First-principles data

Within r²SCAN, the zinc–silicon complex (Zn(Ga)–Si(Ga)) in CuAu-type InGaAs2 (In and Ga in alternate (001) planes (the real alloy is mostly random), charge 0, Cs symmetry, atom: the defect's Si, with 4 As as neighbours) is found to have an on-site force constant (stiffest axis, with all other atoms held) of 11.8 eV/Å², an on-site force constant (middle axis, with all other atoms held) of 10.5 eV/Å² and an on-site force constant (softest axis, with all other atoms held) of 10.4 eV/Å².